{"compound": "Cs2PdSe2", "space_group": "Immm", "method": "PBEsol", "transverse wave speed cT in a polycrystalline solid [km s⁻¹]": 1.389, "Debye temperature ΘD from the average sound velocity [K]": 147.5}
{"compound": "ilmenite-type NaNbO₃", "space_group": "#148", "system": "+1% isotropic strain within the (0001) plane", "method": "r2SCAN", "energy difference ΔE with respect to the unstrained lattice [meV atom⁻¹]": 2.360, "average of the two in-plane principal stresses (tension taken as positive) [GPa]": 2.920}
{"compound": "Cd₂Zn₃Se₅", "space_group": "#160", "method": "r2SCAN", "remark": "doubtful", "static dielectric constant": 10}
{"compound": "Ti₄GePN₂", "space_group": "#187", "method": "r²SCAN+rVV10", "D(E) averaged from about 0.2 eV below to about 0.2 eV above EF [states/eV per atom]": 0.419}